According to HISS, an iron-on-magnesium substitution in periclase (magnesium monoxide) (net magnetization 4 μB (q = +2), 5 μB (q = +1)) (remark: such values missed their lab check) has an effective phonon energy ħΩ in charge state +2, along the +2/+1 configuration coordinate of 59 meV, an energy released on relaxing charge state +1 from the equilibrium geometry of charge state +2 to its own of 1.63 eV, a Huang–Rhys S of the final charge state +1 after a vertical transition at the geometry of charge state +2 of 25, an effective phonon energy ħΩ in charge state +1, along the +2/+1 configuration coordinate of 60 meV and a full width at half maximum of the emission band at 0 K for electron capture at charge +2 of 0.84 eV. At the DFT-HSE06 level, a defect pair of a lithium-on-zinc substitution and a lithium-on-zinc substitution in indium gallium zinc oxide (InGaZnO4) (P2/m, No. 10) (cation-ordered structure, total magnetic moment 1 μB for q = +1 and 0 μB for q = 0) (remark: such values missed their lab check) shows an effective phonon energy ħΩ in charge state +1, along the +1/0 configuration coordinate of 23 meV, an energy released on relaxing charge state 0 from the equilibrium geometry of charge state +1 to its own of 1.26 eV, a Huang–Rhys S of the final charge state 0 after a vertical transition at the geometry of charge state +1 of 41, an effective phonon energy ħΩ in charge state 0, along the +1/0 configuration coordinate of 27 meV and a full width at half maximum of the emission band at 0 K for electron capture at charge +1 of 0.45 eV. At the DFT-HSE06 level, Ca on Sn's site in rutile SnO2 (P42/mnm) (net spin 2 μB at charge 0 and 1 μB at charge -1) (remark: such values missed their lab check) shows an effective phonon energy ħΩ in charge state 0, along the 0/-1 configuration coordinate of 27 meV, an energy released on relaxing charge state -1 from the equilibrium geometry of charge state 0 to its own of 1.24 eV, a Huang–Rhys S of the final charge state -1 after a vertical transition at the geometry of charge state 0 of 34 and an effective phonon energy ħΩ in charge state -1, along the 0/-1 configuration coordinate of 31 meV. At the DFT-HSE06 level, a defect pair of an interstitial hydrogen atom and a calcium-on-hafnium substitution in monoclinic hafnium(IV) oxide (spin state with total moment 0 μB for defect charge +1 and 1 μB for defect charge 0, metastable form of the defect at charge 0) (remark: one charge is never the lowest (negative U); one vibration describes it poorly; such values missed their lab check) shows an effective phonon energy ħΩ in charge state +1, along the +1/0 configuration coordinate of 89 meV, a Huang–Rhys S of the final charge state 0 after a vertical transition at the geometry of charge state +1 of 120 and an effective phonon energy ħΩ in charge state 0, along the +1/0 configuration coordinate of 35 meV. At the DFT-r2SCAN level, a beryllium-on-zirconium substitution in monoclinic zirconium(IV) oxide (spin state with total moment 0 μB for defect charge 0 and 1 μB for defect charge -1, metastable form of the defect at charge -1) (remark: it has rearranged away from the named sites; the same atoms are lower as another defect; one charge is never the lowest (negative U); one vibration describes it poorly; such values missed their lab check) shows an effective phonon energy ħΩ in charge state 0, along the 0/-1 configuration coordinate of 98 meV and an effective phonon energy ħΩ in charge state -1, along the 0/-1 configuration coordinate of 36 meV. According to HISS, Ca on Y's site in cubic Y2O3 (Ia-3) (on the Y site with 6 O neighbours at a mean 2.28 Å, net spin 2 μB at charge +1 and 1 μB at charge 0) (remark: the same atoms are lower as another defect; such values missed their lab check) has an effective phonon energy ħΩ in charge state +1, along the +1/0 configuration coordinate of 32 meV, an energy released on relaxing charge state 0 from the equilibrium geometry of charge state +1 to its own of 1.46 eV, a Huang–Rhys S of the final charge state 0 after a vertical transition at the geometry of charge state +1 of 36, an effective phonon energy ħΩ in charge state 0, along the +1/0 configuration coordinate of 36 meV and a full width at half maximum of the emission band at 0 K for electron capture at charge +1 of 0.58 eV. According to DFT-HSE06, a defect pair of a scandium-on-gallium substitution and a lithium-on-gallium substitution in alpha-gallium mononitride (net magnetization 2 μB (q = 0), 1 μB (q = -1)) (remark: the spin is unsure; such values missed their lab check) has an effective phonon energy ħΩ in charge state 0, along the 0/-1 configuration coordinate of 34 meV, an energy released on relaxing charge state -1 from the equilibrium geometry of charge state 0 to its own of 0.65 eV, a Huang–Rhys S of the final charge state -1 after a vertical transition at the geometry of charge state 0 of 14 and an effective phonon energy ħΩ in charge state -1, along the 0/-1 configuration coordinate of 42 meV. According to DFT-r2SCAN, a strontium-on-hafnium substitution in hafnium zirconate (HfZrO4) (Pc, No. 7) (net magnetization 0 μB (q = 0), 1 μB (q = -1)) (remark: one charge is never the lowest (negative U); such values missed their lab check) has an effective phonon energy ħΩ in charge state 0, along the 0/-1 configuration coordinate of 33 meV and an effective phonon energy ħΩ in charge state -1, along the 0/-1 configuration coordinate of 22 meV. According to DFT-r2SCAN, a ruthenium-on-titanium substitution in antiferrodistortive strontium titanium trioxide (net magnetization 2 μB (q = +2), 3 μB (q = +1)) (remark: depends on the cell's size; may include a distortion of the host itself; such values missed their lab check) has an effective phonon energy ħΩ in charge state +2, along the +2/+1 configuration coordinate of 38 meV, an energy released on relaxing charge state +1 from the equilibrium geometry of charge state +2 to its own of 0.69 eV, a Huang–Rhys S of the final charge state +1 after a vertical transition at the geometry of charge state +2 of 13, an effective phonon energy ħΩ in charge state +1, along the +2/+1 configuration coordinate of 41 meV and a full width at half maximum of the emission band at 0 K for electron capture at charge +2 of 0.50 eV. At the HISS level, a defect pair of the silicon vacancy and an antimony-on-silicon substitution in zinc-blende SiGe (ordered compound, not a random alloy, M_tot(q = -1) = 2 μB, M_tot(q = -2) = 1 μB) (remark: the same atoms are lower as another defect; the spin is unsure; it has rearranged away from the named sites; one vibration describes it poorly; such values missed their lab check) shows an effective phonon energy ħΩ in charge state -1, along the -1/-2 configuration coordinate of 14 meV, a Huang–Rhys S of the final charge state -2 after a vertical transition at the geometry of charge state -1 of 42 and an effective phonon energy ħΩ in charge state -2, along the -1/-2 configuration coordinate of 15 meV. According to DD-r²SCAN, a lithium-on-gallium substitution in zinc-blende gallium monophosphide (net magnetization 1 μB (q = -1), 0 μB (q = -2)) (remark: such values missed their lab check) has an effective phonon energy ħΩ in charge state -1, along the -1/-2 configuration coordinate of 15 meV, an energy released on relaxing charge state -2 from the equilibrium geometry of charge state -1 to its own of 0.19 eV, a Huang–Rhys S of the final charge state -2 after a vertical transition at the geometry of charge state -1 of 7.6, an effective phonon energy ħΩ in charge state -2, along the -1/-2 configuration coordinate of 23 meV and a full width at half maximum of the emission band at 0 K for electron capture at charge -1 of 0.18 eV. At the DFT-r2SCAN level, a defect pair of the nitrogen vacancy and a silicon-on-aluminum substitution in w-aluminium nitride (spin state with total moment 1 μB for defect charge +3 and 0 μB for defect charge +2, metastable form of the defect at charge +3) (remark: one charge is never the lowest (negative U); the pair isn't bound at some charges; one charge would lose its carrier to a band; such values missed their lab check) shows an effective phonon energy ħΩ in charge state +3, along the +3/+2 configuration coordinate of 31 meV, an energy released on relaxing charge state +2 from the equilibrium geometry of charge state +3 to its own of 1.15 eV, a Huang–Rhys S of the final charge state +2 after a vertical transition at the geometry of charge state +3 of 28, an effective phonon energy ħΩ in charge state +2, along the +3/+2 configuration coordinate of 36 meV and a full width at half maximum of the emission band at 0 K for electron capture at charge +3 of 0.53 eV. At the DD-r²SCAN level, an interstitial hydrogen atom in zinc-blende aluminium arsenide (F-43m, No. 216) (net magnetization 1 μB (q = 0), 0 μB (q = -1)) (remark: one charge is never the lowest (negative U); such values missed their lab check) shows an effective phonon energy ħΩ in charge state 0, along the 0/-1 configuration coordinate of 22 meV, an energy released on relaxing charge state -1 from the equilibrium geometry of charge state 0 to its own of 0.94 eV, a Huang–Rhys S of the final charge state -1 after a vertical transition at the geometry of charge state 0 of 38, an effective phonon energy ħΩ in charge state -1, along the 0/-1 configuration coordinate of 24 meV and a full width at half maximum of the emission band at 0 K for electron capture at charge 0 of 0.34 eV. According to DFT-r2SCAN, interstitial F in CaF2 (Fm-3m) (net spin 1 μB at charge 0 and 0 μB at charge -1) (remark: such values missed their lab check) has an effective phonon energy ħΩ in charge state 0, along the 0/-1 configuration coordinate of 34 meV, an energy released on relaxing charge state -1 from the equilibrium geometry of charge state 0 to its own of 2.30 eV, a Huang–Rhys S of the final charge state -1 after a vertical transition at the geometry of charge state 0 of 54, an effective phonon energy ħΩ in charge state -1, along the 0/-1 configuration coordinate of 39 meV and a full width at half maximum of the emission band at 0 K for electron capture at charge 0 of 0.83 eV. According to DFT-HSE06, a magnesium-on-titanium substitution in anatase (titanium(IV) oxide) (net magnetization 1 μB (q = -1), 0 μB (q = -2)) (remark: one charge is never the lowest (negative U); such values missed their lab check) has an effective phonon energy ħΩ in charge state -1, along the -1/-2 configuration coordinate of 38 meV, an energy released on relaxing charge state -2 from the equilibrium geometry of charge state -1 to its own of 1.58 eV, a Huang–Rhys S of the final charge state -2 after a vertical transition at the geometry of charge state -1 of 33, an effective phonon energy ħΩ in charge state -2, along the -1/-2 configuration coordinate of 44 meV and a full width at half maximum of the emission band at 0 K for electron capture at charge -1 of 0.64 eV. At the DFT-HSE06 level, an interstitial hydrogen atom in zinc-blende ZnTe (net magnetization 1 μB (q = 0), 0 μB (q = -1)) (remark: one charge is never the lowest (negative U); one vibration describes it poorly; such values missed their lab check) shows an effective phonon energy ħΩ in charge state 0, along the 0/-1 configuration coordinate of 17 meV, a Huang–Rhys S of the final charge state -1 after a vertical transition at the geometry of charge state 0 of 84 and an effective phonon energy ħΩ in charge state -1, along the 0/-1 configuration coordinate of 20 meV. According to DFT-r2SCAN, a calcium-on-gallium substitution in monoclinic gallium sesquioxide (Ga site surrounded by 6 O atoms averaging 2.00 Å away, m_tot(q = 0) = 1 μB, m_tot(q = -1) = 0 μB) (remark: such values missed their lab check) has an effective phonon energy ħΩ in charge state 0, along the 0/-1 configuration coordinate of 28 meV, an energy released on relaxing charge state -1 from the equilibrium geometry of charge state 0 to its own of 0.39 eV, a Huang–Rhys S of the final charge state -1 after a vertical transition at the geometry of charge state 0 of 6.2, an effective phonon energy ħΩ in charge state -1, along the 0/-1 configuration coordinate of 36 meV and a full width at half maximum of the emission band at 0 K for electron capture at charge 0 of 0.39 eV.